Simulation summary

We ran PET-OMAD-S (machine-learned potential) on Y3Ru2Au in P4/mmm (+1.5% uniaxial strain along [100]) (remark: without LO-TO splitting) and found that its highest Γ-point phonon frequency is 213 cm⁻¹.